Computed values

We ran DFT (PBEsol) on monoclinic Ta₃HfNbC₅ (Cm, no. 8) and found that its electronic DOS in a window of about ±0.4 eV centered on the Fermi energy is 0.641 states/eV per atom and its mixing energy relative to Ta₃Nb₂C₅ and Ta₃Hf₂C₅ in the Cm structure is 2.433 meV per atom.